According to optB88-vdW, Hf2ZrTaS8 (Cm) has an average DOS within approximately ±0.4 eV of the Fermi level of 0.287 states/eV per atom.

At the r²SCAN level, tetragonal In₅Ti₂Zr(100) surface (#139) (8.5 Å slab) shows a specific surface energy of 1.25 J/m^2.

At the optB86b-vdW level, a neutral vacancy on the hafnium sublattice in rhombohedral Hf₂Be₁₇ (#166) (38-atom simulation cell) shows an average DOS within approximately ±0.4 eV of the Fermi level of 0.181 states/eV per atom.

According to LDA, orthorhombic GaIn₃Rh₄Zr₄ (#44) has an average DOS within approximately ±0.4 eV of the Fermi level of 0.753 states/eV per atom.

According to r²SCAN, rhombohedral AgPd₂IrO₆ (#146) has a calculated density of 8.593 g/cm3, an average distance from each atom to its closest neighbor of 2.016 Å, a lattice parameter along the a axis of 5.283 Å, a cell parameter along the c axis of 14.61 Å and an average distance between Pd and its 6 nearest neighbours of 2.112 Å.

According to r2SCANh, trigonal Nb₆Mg₃O₁₁ (#164) has a calculated largest Eg near the Fermi energy of 1.154 eV and a calculated highest occupied to lowest unoccupied eigenvalue gap of 1.154 eV.

According to r2SCAN+rVV10, a substitutional tungsten impurity at the antimony site (5-fold site) in orthorhombic Sb₂S₃ (on 1 of 16 sublattice sites) (remark: doubtful) has a largest on-site spin moment of 1.627 μB.

According to r²SCAN, monoclinic GaInCu₂Se₂Te₂ (#5) has a mean atomic volume of 25.9 Å³ per atom.